Calculated properties

Calculations on the Σ7 (321)[-111] symmetric tilt grain boundary in diamond-cubic Ge with r2SCAN meta-GGA yield a shortest Ge-Ge distance of 2.40 Å.